DFT results

1. WCo2Pt intermetallic [I-4m2], (100) surface plane, 3.7-Å-thick slab: PBEsol+SOC D(E) averaged from about 0.2 eV below to about 0.2 eV above EF 1.579 states/eV per atom, max. abs. orbital moment on a single atom 0.115 μ_B